BEEF-vdW on rev-vdW-DF2 geometries run on bare Cu(100) surface, ordered monolayer of the phosphonic acid C8H19O3P (R-PO(OH)2 → RPO3H* + ½ H2, R = octyl) (remark: not checked against measurements; a small difference, which magnifies errors; at one density or more, a proton has passed between the heads, so the equation gives their average form) finished: ΔE per added molecule (4.51 → 5.26 molecules/nm², ΔE < 0 favorable) = -1.0 eV